Simulation summary

With r²SCAN, we obtain for Ta<sub>4</sub>CoAs (space group I422) a Ta 5d PDOS per atom integrated over occupied states of 4.1, a mean energy of the filled tantalum 5d states measured from the Fermi level of -2.37 eV, a Co 3d PDOS per atom integrated over occupied states of 7.8, a mean energy of the filled cobalt 3d states measured from the Fermi level of -2.13 eV, an As 4s PDOS per atom integrated over occupied states of 1.4 and a mean energy of the filled arsenic 4s states measured from the Fermi level of -13.25 eV.